[a learned potential, on slabs that it relaxed and DFT didn't] Sr9B8O7N12 in #6: average surface energy of the equilibrium crystal shape from slabs relaxed with a machine-learned potential rather than DFT = 0.72 J/m2, area fraction of the dominant facet family in the Wulff shape (MLIP-relaxed slabs, no DFT relaxation) = 40 %, flatness of the equilibrium crystal shape from slabs relaxed with a machine-learning potential rather than DFT = 1.38, Wulff shape elongation (MLIP-relaxed slabs, no DFT relaxation) = 2.24, Wulff particle sphericity Ψ (surface slabs relaxed by a machine-learning force field, not DFT) = 0.79
[a learned potential, on slabs that it relaxed and DFT didn't] ZnSb2O4 in P42/mbc: average surface energy of the equilibrium crystal shape from slabs relaxed with a machine-learned potential rather than DFT = 0.49 J/m2, area fraction of the dominant facet family in the Wulff shape (MLIP-relaxed slabs, no DFT relaxation) = 54 %, flatness of the equilibrium crystal shape from slabs relaxed with a machine-learning potential rather than DFT = 1, Wulff shape elongation (MLIP-relaxed slabs, no DFT relaxation) = 1.86, Wulff particle sphericity Ψ (surface slabs relaxed by a machine-learning force field, not DFT) = 0.86
[a learned potential, on slabs that it relaxed and DFT didn't] ReMnO5 in #2: average surface energy of the equilibrium crystal shape from slabs relaxed with a machine-learned potential rather than DFT = 0.52 J/m2, area fraction of the dominant facet family in the Wulff shape (MLIP-relaxed slabs, no DFT relaxation) = 42 %, flatness of the equilibrium crystal shape from slabs relaxed with a machine-learning potential rather than DFT = 1.59, Wulff shape elongation (MLIP-relaxed slabs, no DFT relaxation) = 1.19, Wulff particle sphericity Ψ (surface slabs relaxed by a machine-learning force field, not DFT) = 0.83
[a learned potential, on slabs that it relaxed and DFT didn't] Zr3Tl2C2 in R-3m: average surface energy of the equilibrium crystal shape from slabs relaxed with a machine-learned potential rather than DFT = 1.34 J/m2, area fraction of the dominant facet family in the Wulff shape (MLIP-relaxed slabs, no DFT relaxation) = 42 %, flatness of the equilibrium crystal shape from slabs relaxed with a machine-learning potential rather than DFT = 1.72, Wulff shape elongation (MLIP-relaxed slabs, no DFT relaxation) = 1, Wulff particle sphericity Ψ (surface slabs relaxed by a machine-learning force field, not DFT) = 0.84
[a learned potential, on slabs that it relaxed and DFT didn't] quartz (silica) in #154, face: (0 0 1): average surface energy of the equilibrium crystal shape from slabs relaxed with a machine-learned potential rather than DFT = 1.34 J/m2, area fraction of the dominant facet family in the Wulff shape (MLIP-relaxed slabs, no DFT relaxation) = 100 %, flatness of the equilibrium crystal shape from slabs relaxed with a machine-learning potential rather than DFT = 1.11, Wulff shape elongation (MLIP-relaxed slabs, no DFT relaxation) = 1, Wulff particle sphericity Ψ (surface slabs relaxed by a machine-learning force field, not DFT) = 0.80, relative area of the {001} form in the equilibrium morphology (slabs optimised with a machine-learning force field, not by DFT) = 0.00 %
[a learned potential, on slabs that it relaxed and DFT didn't] Zr5In4 in P4/mmm: average surface energy of the equilibrium crystal shape from slabs relaxed with a machine-learned potential rather than DFT = 1.61 J/m2, area fraction of the dominant facet family in the Wulff shape (MLIP-relaxed slabs, no DFT relaxation) = 53 %, flatness of the equilibrium crystal shape from slabs relaxed with a machine-learning potential rather than DFT = 1, Wulff shape elongation (MLIP-relaxed slabs, no DFT relaxation) = 1.15, Wulff particle sphericity Ψ (surface slabs relaxed by a machine-learning force field, not DFT) = 0.93
[a learned potential, on slabs that it relaxed and DFT didn't] Bi3Zr5 in #193, face: (0 0 1): average surface energy of the equilibrium crystal shape from slabs relaxed with a machine-learned potential rather than DFT = 1.21 J/m2, area fraction of the dominant facet family in the Wulff shape (MLIP-relaxed slabs, no DFT relaxation) = 28 %, flatness of the equilibrium crystal shape from slabs relaxed with a machine-learning potential rather than DFT = 1.09, Wulff shape elongation (MLIP-relaxed slabs, no DFT relaxation) = 1, Wulff particle sphericity Ψ (surface slabs relaxed by a machine-learning force field, not DFT) = 0.97, relative area of the {001} form in the equilibrium morphology (slabs optimised with a machine-learning force field, not by DFT) = 1 %
[a learned potential, on slabs that it relaxed and DFT didn't] Ca3Ni2O6 in R-3c: average surface energy of the equilibrium crystal shape from slabs relaxed with a machine-learned potential rather than DFT = 1.44 J/m2, area fraction of the dominant facet family in the Wulff shape (MLIP-relaxed slabs, no DFT relaxation) = 34 %, flatness of the equilibrium crystal shape from slabs relaxed with a machine-learning potential rather than DFT = 1, Wulff shape elongation (MLIP-relaxed slabs, no DFT relaxation) = 1.05, Wulff particle sphericity Ψ (surface slabs relaxed by a machine-learning force field, not DFT) = 0.95